DFT results

At the optB88-vdW on rev-vdW-DF2 geometries level, an ordered monolayer of the thiol C12H10S (R-SH → RS* + ½ H2, R = biphenyl-4-yl) on pristine (100) facet of Cu (Γ = 4.51 molecules nm⁻², 2/cell) (remark: not checked against measurements; noisy by about 0.05 eV) shows a work function of the uncoated surface of 4.83 eV. According to optB88-vdW on rev-vdW-DF2 geometries, an ordered monolayer of the thiol C18H38S (R-SH → RS* + ½ H2, R = octadecyl) on pristine (110) facet of Mo (Γ = 4.09 molecules nm⁻², 2/cell) (remark: not checked against measurements; noisy by about 0.05 eV) has a work function of the uncoated surface of 4.85 eV.